DFT results

Calculations on PN2Cl5 (P1) with r2SCAN+D3(BJ) (remark: without LO-TO splitting) yield a maximum zone-center phonon frequency (no LO-TO splitting) of 2413 1/cm. Calculations on Cs₂ScCl₅ (P4/mmm) with r²SCAN (remark: without LO-TO splitting) yield a maximum zone-center phonon frequency (no LO-TO splitting) of 311 1/cm. With GGA-PBEsol, we obtain for silver diphosphide (P2₁/c) (ε_biax = +2% in the (100) plane) (remark: without LO-TO splitting) a maximum zone-center phonon frequency (no LO-TO splitting) of 456 1/cm. Calculations on vanadium monoboride (Pnma) (same cell size and shape as MnB) with HSE (remark: without LO-TO splitting) yield a maximum zone-center phonon frequency (no LO-TO splitting) of 781 1/cm. Calculations on rocksalt lead selenide (Fm3̄m) (applied [001]–[110] shear of +1.8%) with optB88-vdW (remark: without LO-TO splitting) yield a maximum zone-center phonon frequency (no LO-TO splitting) of 48 1/cm. Measurements on unstrained PbSe (Fm-3m) find a zone-centre TO phonon of 5.4 meV (far-infrared reflection). With HSE, we obtain for Na₂SrSnCl₆ (R3) (remark: without LO-TO splitting) a maximum zone-center phonon frequency (no LO-TO splitting) of 220 1/cm. With PET-OMat-S (machine-learned potential), we obtain for CdIn₄Sb₄S (R3m) (remark: without LO-TO splitting) a maximum zone-center phonon frequency (no LO-TO splitting) of 269 1/cm. Calculations on HfPtS₃Te (P3m1) with r2SCAN+rVV10 (remark: without LO-TO splitting) yield a maximum zone-center phonon frequency (no LO-TO splitting) of 329 1/cm.